Calculated properties

Compound; System; Functional; Remark; Result
attack of HF2⁻, accompanied by NH4⁺, that cleaves the Si–O bond of Si(OSiH3)2(OH)-OH (a molecular model of SiO2) in water; 3 more waters included explicitly, 1 mol dm⁻³ etchant with its components already associated, proceeds associatively; LC-ωPBE-D3(BJ)/SMD//B3LYP-D4; this method missed its lab check; "ΔG‡ at 25 °C (maximum rise in G from the reactants or any prior minimum) 58.6 kJ/mol; log₁₀(k_TST/s⁻¹) per bond (25 °C, [preassociated etchant] = 1 M) 2.5"
aqueous cleavage of the Si-Sb bond of SiH2(OH)-SbH2 (a cluster model of antimony-doped silicon) by OH⁻ with N(CH3)4⁺; 3 additional explicit water molecules, 1 M preassociated etchant, alternative associative pathway, not the lowest path found; ωB97M-V/SMD//B3LYP-D4; this method missed its lab check; ΔG‡ at 25 °C (maximum rise in G from the reactants or any prior minimum) 60.2 kJ/mol
oxidation of SiH2(OH)-SiH3 (a cluster analogue of silicon) at its Si-Si linkage by H2O2 plus HF in aqueous media; 1 mol dm⁻³ preassociated etchant, 3 further water molecules treated explicitly, oxidation in more than one elementary step; r2SCAN-D4/SMD//B3LYP-D4; this method missed its lab check; "ΔG‡ at 25 °C (maximum rise in G from the reactants or any prior minimum) 53.4 kJ/mol; log₁₀(k_TST/s⁻¹) per bond (25 °C, [preassociated etchant] = 1 M) 3.4"
the aqueous oxidation of the Ge-H bond of GeH3-H by H2O2 with F⁻; 3 further explicit waters, etchant at 1 mol/L, its parts already together, one-step oxidation; r2SCAN-D4/SMD//B3LYP-D4; "this method missed its lab check; another saddle is lower in this method; ωB97M-V's barriers for Ge and SiGe are far above those from measured etch rates"; "ΔG‡ at 25 °C (maximum rise in G from the reactants or any prior minimum) 129.0 kJ/mol; log₁₀(k_TST/s⁻¹) per bond (25 °C, [preassociated etchant] = 1 M) -9.8"
Si-C bond cleavage of the Si(OH)3-CH2F cluster by the HF2⁻ anion in aqueous solution (pristine or plasma-exposed low-k film model); 3 additional explicit H₂O, etchant at 1 mol L⁻¹, associative reaction path; LC-ωPBE-D3(BJ)/SMD//B3LYP-D4; "this method missed its lab check; B3LYP-D4 and ωB97M-V disagree, so the saddle may be misplaced"; "ΔG‡ at 25 °C (maximum rise in G from the reactants or any prior minimum) 142.8 kJ/mol; lg(k/s⁻¹) per bond from Eyring theory at 25 °C and c(etchant) = 1 mol/L -12.2"
the aqueous cleavage of the Si-N bond of Si(NHSiH3)(NH2)2-NHSiH3 (a cluster model of silicon nitride) by HO2⁻ (keeping its O-O bond); 3 further explicit waters, etchant at 1 mol/L, an alternative to the lowest path found, associative path; LC-ωPBE-D3(BJ)/SMD//B3LYP-D4; "this method missed its lab check; ωB97M-V's Si-N barriers are far below those from measured etch rates"; ΔG‡ at 25 °C (maximum rise in G from the reactants or any prior minimum) 62.9 kJ/mol
HF-induced splitting of Hf(OH)3-OHf(OH)3 (HfO2 model cluster) at its Hf–O bond with H3O⁺ as co-reactant under aqueous conditions; with 3 extra explicit solvent waters and 1 molar etchant (already assembled), an alternative to the lowest-lying pathway found, new ligand first attaches to the metal center; ωB97M-V/C-PCM//B3LYP-D4; "this method missed its lab check; the metal has fewer neighbors than in many solids, so may react far more easily than its film; the metal may hold too few waters; ωB97M-V's barriers on metals are below measured ones; forms with a further bridge, which can be much lower, were left out"; ΔG‡ at 25 °C (maximum rise in G from the reactants or any prior minimum) 49.6 kJ/mol
hafnium silicate model compound SiF3-OHf(OH)3 undergoing Si–O rupture through acidic hydrolysis with H3O⁺ in aqueous medium; 3 additional explicit H₂O, etchant at 1 mol L⁻¹, associative reaction path; r2SCAN-D4/SMD//B3LYP-D4; "this method missed its lab check; the metal has fewer neighbors than in many solids, so may react far more easily than its film; the metal may hold too few waters; forms with a further bridge, which can be much lower, were left out"; "ΔG‡ at 25 °C (maximum rise in G from the reactants or any prior minimum) 38.6 kJ/mol; lg(k/s⁻¹) per bond from Eyring theory at 25 °C and c(etchant) = 1 mol/L 6.0"
wet-etch reaction in which aqueous HF2⁻ breaks the Si-Si bond of silicon modeled as a SiF3-SiH2SiH3 cluster; 3 extra explicit H2O, [etchant] = 1 M, associative alternative to the lowest pathway found; r2SCAN-D4/SMD//B3LYP-D4; "this method missed its lab check; rough, as a constrained structure stands in for a saddle"; ΔG‡ at 25 °C (maximum rise in G from the reactants or any prior minimum) 49.5 kJ/mol
aqueous Ga(OH)2(H2O)-NHGa(OH)2(H2O) + H2SO4 reaction (Ga–N cleavage, GaN cluster model); route starting with metal binding of the new group, in 1 M pre-associated etchant with 3 extra explicit solvent waters; ωB97M-V/C-PCM//B3LYP-D4; "this method missed its lab check; the metal has fewer neighbors than in many solids, so may react far more easily than its film; the metal may hold too few waters; ωB97M-V's barriers on metals are below measured ones; forms with a further bridge, which can be much lower, were left out"; "ΔG‡ at 25 °C (maximum rise in G from the reactants or any prior minimum) 78.8 kJ/mol; log₁₀(k_TST/s⁻¹) per bond (25 °C, [preassociated etchant] = 1 M) -1.0"
hydrolysis of the Si-Si bond in SiF3-SiH2OH (a cluster model of silicon) in aqueous solution; alt. to lowest path found, associative mechanism, pure H₂O, 3 additional explicit H₂O; DLPNO-CCSD(T)/CBS//B3LYP-D4 plus ωB97M-V/SMD solvation; this method missed its lab check; ΔG‡ at 25 °C (maximum rise in G from the reactants or any prior minimum) 100.4 kJ/mol
the aqueous cleavage of the Ge-Ge bond of GeH2(GeH3)-GeH3 (a cluster model of germanium) by F⁻; 1 further explicit water, etchant at 1 mol/L, direct path with no adduct; ωB97M-V/C-PCM//B3LYP-D4; "this method missed its lab check; with so few waters the barrier may be far off; ωB97M-V's barriers for Ge and SiGe are far above those from measured etch rates"; "ΔG‡ at 25 °C (maximum rise in G from the reactants or any prior minimum) 112.3 kJ/mol; lg(k/s⁻¹) per bond from Eyring theory at 25 °C and c(etchant) = 1 mol/L -6.9"
hydrolysis of the Si–O bond in the SiO2 cluster model SiF3-OSi(OH)3 by H2O in aqueous solution; neat H₂O, associative path, 2 added explicit H₂O; PBE0-D3(BJ)/SMD//B3LYP-D4; this method missed its lab check; "ΔG‡ at 25 °C (maximum rise in G from the reactants or any prior minimum) 34.6 kJ/mol; log10 of the Eyring rate constant per bond (s⁻¹) in pure water at 25 °C 6.7"
the aqueous oxidation of the Si-B bond of SiH2(OH)-BH3⁻ (a cluster model of boron-doped silicon) by H2O2 with HCl; 3 further explicit waters, etchant at 1 mol/L, its parts already together, one-step oxidation; LC-ωPBE-D3(BJ)/SMD//B3LYP-D4; "this method missed its lab check; another of the molecules may react from a side branch more easily; a lower path may exist"; "Gibbs free energy of activation ΔG‡ at 25 °C for the greatest climb from the reactants or any previously reached minimum (whether or not on the path) 136.0 kJ/mol; log₁₀(k_TST/s⁻¹) per bond (25 °C, [preassociated etchant] = 1 M) -11.0"
Si-H scission by HF (aq., Si(SiH3)3-H cluster for Si); 4 additional explicit H₂O, etchant at 1 mol L⁻¹, associative reaction path; LC-ωPBE-D3(BJ)/SMD//B3LYP-D4; this method missed its lab check; "ΔG‡ at 25 °C (maximum rise in G from the reactants or any prior minimum) 96.9 kJ/mol; lg(k/s⁻¹) per bond from Eyring theory at 25 °C and c(etchant) = 1 mol/L -4.2"
rupture of the Si–N linkage upon HF2⁻ attack on Si(NHSiH3)(OH)2–NHSiH3 (a molecular model of silicon nitride) in aqueous media; extra explicit H2O: 3, etchant: 1 M, path: second alternative to the lowest found, mechanism: associative; ωB97M-V/SMD//B3LYP-D4; "this method missed its lab check; ωB97M-V's Si-N barriers are far below those from measured etch rates"; ΔG‡ at 25 °C (maximum rise in G from the reactants or any prior minimum) 55.5 kJ/mol
Mo-N bond breaking by aqueous H3PO4 etchant on surface-oxidized Mo nitride (surface cluster model MoO2(OH)-NHMoO2OH); 3 additional explicit water molecules, 1 M etchant, pathway in which the metal first binds the incoming group; ωB97M-V/C-PCM//B3LYP-D4; "this method missed its lab check; rough, as its top isn't a saddle; the metal has fewer neighbors than in many solids, so may react far more easily than its film; the metal may hold too few waters; ωB97M-V's barriers on metals are below measured ones; forms with a further bridge, which can be much lower, were left out"; "ΔG‡ at 25 °C (maximum rise in G from the reactants or any prior minimum) 33.5 kJ/mol; lg(k/s⁻¹) per bond from Eyring theory at 25 °C and c(etchant) = 1 mol/L 6.9"
reaction of F⁻ with Si(OH)3-CF3 in water that breaks the Si-C bond (cluster model of an as-made or post-plasma low-k film); 3 additional explicit H₂O, etchant at 1 mol L⁻¹, associative reaction path; PBE0-D3(BJ)/SMD//B3LYP-D4; this method missed its lab check; "ΔG‡ at 25 °C (maximum rise in G from the reactants or any prior minimum) 70.1 kJ/mol; lg(k/s⁻¹) per bond from Eyring theory at 25 °C and c(etchant) = 1 mol/L 0.5"
Ge–O bond cleavage in Ge(OH)3-OGe(OH)3 (a cluster model of GeO2) by HF2⁻ in aqueous solution; 2 additional explicit H₂O, etchant at 1 mol L⁻¹, associative reaction path; ωB97M-V/C-PCM//B3LYP-D4; this method missed its lab check; "ΔG‡ at 25 °C (maximum rise in G from the reactants or any prior minimum) 18.5 kJ/mol; lg(k/s⁻¹) per bond from Eyring theory at 25 °C and c(etchant) = 1 mol/L 9.6"
Si-Si bond oxidation by H2O2 in water (silicon cluster model Si(SiH3)2(OH)-SiH3); 4 addl. explicit H2O, 1 M etchant, alt. path (not lowest found), stepwise oxidation; LC-ωPBE-D3(BJ)/SMD//B3LYP-D4; this method missed its lab check; ΔG‡ at 25 °C (maximum rise in G from the reactants or any prior minimum) 113.1 kJ/mol
the aqueous cleavage of the Si-O bond of Si(OSiH3)F2-OSiH3 (a cluster model of SiO2) by OH⁻; 4 further explicit waters, etchant at 1 mol/L, associative path; r2SCAN-D4/SMD//B3LYP-D4; this method missed its lab check; "ΔG‡ at 25 °C (maximum rise in G from the reactants or any prior minimum) 57.1 kJ/mol; lg(k/s⁻¹) per bond from Eyring theory at 25 °C and c(etchant) = 1 mol/L 2.8"
Si-O bond cleavage in Si(OH)3-OH by HF in aqueous solution; 6 additional explicit H₂O, etchant at 1 mol L⁻¹, associative reaction path; r2SCAN-D4/SMD//B3LYP-D4; this method missed its lab check; "ΔG‡ at 25 °C (maximum rise in G from the reactants or any prior minimum) 49.5 kJ/mol; lg(k/s⁻¹) per bond from Eyring theory at 25 °C and c(etchant) = 1 mol/L 4.1"
aqueous cleavage of the Ge-Ge bond of Ge(GeH3)2(OH)-GeH3 (a cluster model of germanium) by acid hydrolysis with H3O⁺; 1 M etchant, +3 explicit H2O, direct reaction, no adduct formed; PBE0-D3(BJ)/SMD//B3LYP-D4; "this method missed its lab check; probably too high, as the hydronium must stay beside the bond; ωB97M-V's barriers for Ge and SiGe are far above those from measured etch rates"; "ΔG‡ at 25 °C (maximum rise in G from the reactants or any prior minimum) 164.6 kJ/mol; lg(k/s⁻¹) per bond from Eyring theory at 25 °C and c(etchant) = 1 mol/L -16.0"
Ge–Si bond cleavage in GeH(OH)2-SiH3 (a cluster model of SiGe) by NH2O⁻ in aqueous solution; 3 additional explicit H₂O, etchant at 1 mol L⁻¹, associative reaction path; PBE0-D3(BJ)/SMD//B3LYP-D4; "this method missed its lab check; ωB97M-V's barriers for Ge and SiGe are far above those from measured etch rates"; "ΔG‡ at 25 °C (maximum rise in G from the reactants or any prior minimum) 91.8 kJ/mol; lg(k/s⁻¹) per bond from Eyring theory at 25 °C and c(etchant) = 1 mol/L -3.3"
Sc–N bond cleavage in ScF2(H2O)-NHSc(OH)2(H2O) (a cluster model of ScN) by OH⁻ in aqueous solution; 1 M etchant, +3 explicit H2O, hydrolytic cleavage; r2SCAN-D4/SMD//B3LYP-D4; "this method missed its lab check; the metal has fewer neighbors than in many solids, so may react far more easily than its film; the metal may hold too few waters; ωB97M-V's barriers on metals are below measured ones; forms with a further bridge, which can be much lower, were left out"; "ΔG‡ at 25 °C (maximum rise in G from the reactants or any prior minimum) 43.4 kJ/mol; lg(k/s⁻¹) per bond from Eyring theory at 25 °C and c(etchant) = 1 mol/L 5.2"
the aqueous cleavage of the Si-Si bond of SiH2(OH)-SiH3 (a cluster model of silicon) by F⁻ with NH4⁺; 3 further explicit waters, etchant at 1 mol/L, its parts already together, associative path; ωB97M-V/SMD//B3LYP-D4; this method missed its lab check; "ΔG‡ at 25 °C (maximum rise in G from the reactants or any prior minimum) 55.8 kJ/mol; log₁₀(k_TST/s⁻¹) per bond (25 °C, [preassociated etchant] = 1 M) 3.0"
hydrolytic cleavage of the silicon–oxygen bond of the SiO2 model compound SiF3-OSi(OH)3 by H3O⁺ in aqueous acid; 1 additional explicit water molecule(s), 1 M etchant, competing associative route other than the lowest path found; ωB97M-V/SMD//B3LYP-D4; "this method missed its lab check; with so few waters the barrier may be far off"; ΔG‡ at 25 °C (maximum rise in G from the reactants or any prior minimum) 105.2 kJ/mol
the aqueous cleavage of the Si-N bond of Si(NH2)2(OH)-NHSiH3 (a cluster model of silicon nitride) by F⁻; 6 further explicit waters, etchant at 1 mol/L, associative path; LC-ωPBE-D3(BJ)/SMD//B3LYP-D4; "this method missed its lab check; ωB97M-V's Si-N barriers are far below those from measured etch rates"; "ΔG‡ at 25 °C (maximum rise in G from the reactants or any prior minimum) 48.1 kJ/mol; lg(k/s⁻¹) per bond from Eyring theory at 25 °C and c(etchant) = 1 mol/L 4.4"
acid-assisted (H3O⁺) Si–N bond breaking by H2O at Si(NH2)2-NH in the Si3N4 model ring Si(NH2)2NH(SiH2NH)3 in aqueous medium; 3 additional explicit H₂O, etchant at 1 mol L⁻¹, associative reaction path; ωB97M-V/C-PCM//B3LYP-D4; "this method missed its lab check; probably overstates the barrier, as another protonated group would leave first; ωB97M-V's Si-N barriers are far below those from measured etch rates"; "Gibbs free energy of activation ΔG‡ at 25 °C for the greatest climb from the reactants or any previously reached minimum (whether or not on the path) 63.1 kJ/mol; lg(k/s⁻¹) per bond from Eyring theory at 25 °C and c(etchant) = 1 mol/L 1.7"
aqueous cleavage of the Sn-O bond of Sn(CH3)2(OH)-OSn(OH)2CH3 (a cluster model of a tin-oxo resist) by acid hydrolysis with H3O⁺; 1 M etchant, +3 explicit H2O, hydrolytic cleavage; PBE0-D3(BJ)/SMD//B3LYP-D4; "this method missed its lab check; rough, as its top isn't a saddle; the metal has fewer neighbors than in many solids, so may react far more easily than its film; the metal may hold too few waters; ωB97M-V's barriers on metals are below measured ones; forms with a further bridge, which can be much lower, were left out"; "ΔG‡ at 25 °C (maximum rise in G from the reactants or any prior minimum) 35.1 kJ/mol; lg(k/s⁻¹) per bond from Eyring theory at 25 °C and c(etchant) = 1 mol/L 6.6"
Si-Si bond cleavage in SiH(OSiH3)(SiH3)-SiH3 (a cluster model of the native oxide on silicon) by NH2O⁻ in aqueous solution; 3 additional explicit H₂O, etchant at 1 mol L⁻¹, associative reaction path; ωB97M-V/SMD//B3LYP-D4; this method missed its lab check; "ΔG‡ at 25 °C (maximum rise in G from the reactants or any prior minimum) 55.3 kJ/mol; lg(k/s⁻¹) per bond from Eyring theory at 25 °C and c(etchant) = 1 mol/L 3.1; Eyring log(k_2/M⁻¹ s⁻¹) per bond at 25 °C and infinite dilution 7.3"
aqueous F⁻ attack on the Si-H bond of Si(SiH3)F2-H, a cluster model of silicon, in the presence of NH4⁺; 3 more waters included explicitly, 1 mol dm⁻³ etchant with its components already associated, proceeds associatively; ωB97M-V/SMD//B3LYP-D4; this method missed its lab check; "Gibbs free energy of activation ΔG‡ at 25 °C for the greatest climb from the reactants or any previously reached minimum (whether or not on the path) 89.6 kJ/mol; log₁₀(k_TST/s⁻¹) per bond (25 °C, [preassociated etchant] = 1 M) -2.9"